band alignment (HSE06, as a correction to r2SCAN+rVV10) predicts that rhombohedral DyLuCu2O4 (10-14) [#166] (against: GaAs) (remark: 4f levels left out) has an electron injection barrier from GaAs at the most stable face (HSE06) of 2.43 eV, a VBO for holes coming from GaAs (HSE06, most stable face) of 0.07 eV and a minimum band offset relative to GaAs (HSE06) of 0.07 eV.
band alignment (HSE06, as a correction to r2SCAN+rVV10) predicts that trigonal BaPb2O3 (0001) [#147] (against: GaAs) has an electron injection barrier from GaAs at the most stable face (HSE06) of 1.95 eV, a VBO for holes coming from GaAs (HSE06, most stable face) of -0.45 eV and a minimum band offset relative to GaAs (HSE06) of -0.45 eV.
band alignment (HSE06, as a correction to r2SCAN+rVV10) predicts that the (0001) surface of Dy6H8O3Cl4 [P3m1] (against: GaAs) (remark: from the mean of two unlike faces; 4f levels left out) has an electron injection barrier from GaAs at the most stable face (HSE06) of -0.21 eV, a VBO for holes coming from GaAs (HSE06, most stable face) of 0.74 eV and a minimum band offset relative to GaAs (HSE06) of -0.21 eV.